DFT results

oxygen at a Σ5 (001) twist grain boundary in face-centered cubic rhodium, areal solute density 1.38 atoms/nm² | r2SCAN meta-GGA (remark: this method missed its lab check) | segregation energy at the most stable site, relative to the most stable site in bulk Rh (negative = bound): -1.34 eV